Calculated properties

- InGaZnO$_4$ in the amorphous phase, O atom (neighbours Ga at 1.84 Å (which has 4 O), Ga at 2.09 Å (5 O), Zn at 2.25 Å (5 O), In at 2.25 Å (6 O)), defect-free, melt-quenched sample 1: r2SCAN ΔSCF (remark: not checked against measurements; a learned potential made the glass) core-level O 1s binding-energy shift (relative to its element's mean in the defect-free film) -0.19 eV